DFT results

Compound  Space group  Case  Theory  Remark  Result
Ti5Pd3  P4/mmm  (110) surface, 4.1 Å film  DFT-PBEsol  -  density of states within about 0.2 eV of the Fermi energy 1.584 states/eV per atom
hexagonal Ni2PdCo3  P-6m2, hexagonal  (11-20) surface, slab thickness = 5.1 Å  vdW-DF2  -  density of states within about 0.2 eV of the Fermi energy 1.382 states/eV per atom; largest local spin magnetic moment μ_spin 1.930 Bohr magnetons
AuCaAs  -  (11-20) slab, thickness: approx. 11 Å, indexing: ordered cell  vdW-DF3-opt2  -  density of states within about 0.2 eV of the Fermi energy 0.316 states/eV per atom
tetragonal CoRhSrAs2  I-4m2, tetragonal  (100) surface, slab thickness = 3.9 Å  DFT-r2SCAN  -  density of states within about 0.2 eV of the Fermi energy 0.607 states/eV per atom; spin polarization P close to the Fermi level -23.20 %; largest local spin magnetic moment μ_spin 1.419 Bohr magnetons
Ga10PdLa2  -  (101) slab, ca. 13 Å thick, in the ordered crystal's own setting, outermost Ga sites occupied by Ge  DFT-PBEsol  -  density of states within about 0.2 eV of the Fermi energy 0.329 states/eV per atom
tetragonal Al3Rh2Nb  P4/mmm, tetragonal  -  rev-vdW-DF2  -  density of states within about 0.2 eV of the Fermi energy 0.386 states/eV per atom
cubic PtMgAs  F-43m, cubic  -  DFT-HSE06  -  density of states within about 0.2 eV of the Fermi energy 0.364 states/eV per atom; mean Fermi speed 8.354 10⁵ m/s
tetragonal InRh3Mg2  P4/mmm, tetragonal  (110) surface, slab thickness = 8.9 Å  DFT-PBEsol  -  density of states within about 0.2 eV of the Fermi energy 0.665 states/eV per atom
monoclinic AgSr2  C2/m, monoclinic  (001) surface, slab thickness = 22.5 Å  DFT-PBEsol  -  density of states within about 0.2 eV of the Fermi energy 0.796 states/eV per atom
rhombohedral AlRu4Ta2Ti  R-3m, rhombohedral  (11-20) surface, slab thickness = 10.9 Å  DFT-r2SCAN  -  density of states within about 0.2 eV of the Fermi energy 0.468 states/eV per atom
hexagonal CrMo2WN4  P-6m2, hexagonal  (11-20) surface, slab thickness = 4.2 Å  DFT-r2SCAN  -  density of states within about 0.2 eV of the Fermi energy 0.452 states/eV per atom
hexagonal SnAs  P63/mmc, hexagonal  (10-10) surface, slab thickness = 6.9 Å  DFT-HSE06  doubtful  density of states within about 0.2 eV of the Fermi energy 0.338 states/eV per atom
ZrNiAuAl  P-3m1  -  SOGGA  -  density of states within about 0.2 eV of the Fermi energy 0.510 states/eV per atom
orthorhombic AlGa2InIrCa  Pmma, orthorhombic  (001) surface, slab thickness = 14.2 Å  DFT-r2SCAN  -  density of states within about 0.2 eV of the Fermi energy 0.393 states/eV per atom
cubic PtBaGe  P213, cubic  (001) surface, slab thickness = 10.1 Å  DFT-r2SCAN  -  density of states within about 0.2 eV of the Fermi energy 0.501 states/eV per atom
Sn3AsTe2  C2/m  (001) surface, 6.6 Å film  DFT (LDA)  -  density of states within about 0.2 eV of the Fermi energy 0.426 states/eV per atom